Simulation summary

According to the mean of r²SCAN and BEEF-vdW, oxygen on Sc(0001) at +0.7% strain has a O adsorption energy at 1/4 ML of -6.53 eV, a O adsorption energy from 1/4 to 1/2 ML of -6.48 eV, a O adsorption energy from 1/2 to 1 ML of -6.43 eV, a change in work function at 1/4 ML of 0.05 eV, a upright O vibration at 1/4 ML of 282 cm⁻¹ and an energy of swapping the top two layers under oxygen of 0.00 eV/atom.

According to ωB97M-V (Psi4), the insertion of SiH(NH2) into H3Ge-I has a binding energy of the complex of 13.77 kJ/mol.

According to r²SCAN (VASP, relaxed, mesh: 1, repeats: 2x2x1, spin orbit: False), the Si⁴⁺–O–Si⁴⁺ diffusion path of germanium across site 28 (Si–O–Si = 136°) in a-SiO₂ in the presence of an O vacancy has a formation energy relative to the atom in crystalline Si of 4.48 eV.

At the BEEF-vdW (VASP, free layers: 2, k points: 18, layers: 4) level, oxygen on Co(0001) at +1% strain shows a O adsorption energy at 1/4 ML of -2.44 eV and a change in work function at 1/4 ML of 0.79 eV.

At the PET-MAD (a learned potential, grain ang: 14, relaxed ang: 10) level, a Σ7 (123) boundary in iridium with chlorine replacing the host atom at its smallest-volume site shows a segregation energy per defect of -1.65 eV, a boundary energy of 0.48 J/m² and an excess volume of 0.950 Å.

According to HSE06 (our DFT code, free layers: 2, layers: 4), oxygen on a monolayer of Pd on Ru(0001) at +3% strain has a O adsorption energy at 1/4 ML of -0.61 eV and a change in work function at 1/4 ML of 1.21 eV.

At the the mean of r²SCAN and BEEF-vdW level, O2 on Ru(0001), with oxygen at 1/2 ML shows a O2 dissociation barrier of 0.00 eV, a O2 dissociative adsorption energy of -3.63 eV and a work function before O2 arrives of 6.03 eV.

According to CCSD(T) at the basis limit, the insertion of AlF into H3Si-OH has an insertion barrier of 50.83 kJ/mol and a reaction energy of -113.44 kJ/mol.

At the HSE06 + spin-orbit coupling level, an amorphous Mo₀.₃₃Si₀.₆₇ contact on Si (sample 3) with In at void site 2 of the film, next to 1 Mo and 7 Si atoms shows a segregation energy from the bulk of -1.14 eV and a shift of the electron barrier of -0.156 eV.

At the a tunnelling model on HSE06 + spin-orbit coupling level, the boron impurity occupying germanium site 24, surrounded by 7 Ti, in an amorphous Ti₀.₅₀(Si,Ge)0.50 film contacting Si₀.₅Ge₀.₅ (wide sample 6) shows a log10 of the contact resistivity in Ω cm² of -8.88.

At the r²SCAN (VASP, relaxed, k points: 3) level, wide sample 6 of the Si₀.₅Ge₀.₅/amorphous Ti₀.₅₀(Si,Ge)0.50 interface with Ga in place of Si at site 3 of layer 2 (surrounded by 2 Ge and 2 Si) shows a segregation energy from the bulk of -0.28 eV, a shift of the electron barrier of 0.177 eV and a volume added by the dopant of 0.441 Å³.

According to r2SCAN meta-GGA, Sb_Si in the film at the a-Ti₀.₅₀Si₀.₅₀/Si interface (wide sample 4, site 22, coordination: 8 Ti, 2 Si) has a volume added by the dopant of 6.37 Å³, an energy left once the dopant is taken out of 0.0035 eV and a volume change left once the dopant is taken out, in size of 0.037 Å³.

At the HSE06 (our DFT code, on a learned potential's structure, mesh ang: 24) level, the Σ3(111) grain boundary of molybdenum with solute S in interstice 1 shows a segregation energy per defect of -2.67 eV and a boundary energy of -0.13 J/m².

According to HSE06 hybrid DFT, As hopping along Si⁰-Si²⁺-O at a Si(001)/SiO2 interface, model A (entry 32: Si-Si 2.36 Å, Si-O-Si 142°) at -1.2% strain has a formation energy relative to the atom in crystalline Si of 2.67 eV, an energy change in the hop of 0.290 eV and a migration barrier of 0.66 eV.

At the HSE06 (our DFT code, free layers: 2, k points: 12, layers: 4) level, chemisorbed O on 1 ML Os/Ag(111) strained by -3% shows a O adsorption energy at 1/4 ML of -3.58 eV and a change in work function at 1/4 ML of -0.38 eV.

At the HSE06 hybrid DFT level, antimony migrating along the Si(0)-Si(III)-O linkage at the +0.4% strained interface between (001) silicon and SiO₂ (model B, entry 5, 2.34 Å Si-Si bond, 137° Si-O-Si angle) shows a formation energy relative to the atom in crystalline Si of 1.30 eV, an energy change in the hop of 0.940 eV and a migration barrier of 1.66 eV.